Computed values

HSE06 run on bixbyite In2O3 in Ia-3, Cd on In's site, charge +1, spin 1, on the In site with 6 O at a mean 2.19 Å, about C2 symmetry, nucleus: In with 6 O at 2.15 to 2.27 Å, 2.27 Å from the atom with the most spin, mean of 2 alike (remark: a lower, rearranged state exists; the isotropic part lacks core polarization) finished: principal ¹¹⁵In hyperfine coupling constant of smallest magnitude = -39.3 MHz, principal ¹¹⁵In hyperfine coupling constant of intermediate magnitude = -40.0 MHz, largest-magnitude principal component of the indium-115 hyperfine interaction = -41.8 MHz